Q: What does PBE give for Mg2SSe (P3m1, #156) (P = 6 GPa)?
A: The length of lattice vector a is 4.029 Å, the c is 6.419 Å, the ρ is 2.937 g/cm³, the average nearest-neighbor distance is 2.420 Å, the shortest center-to-vertex distance in the Se coordination polyhedron is 2.482 Å and the first-shell Se bond distance (max.) is 2.519 Å.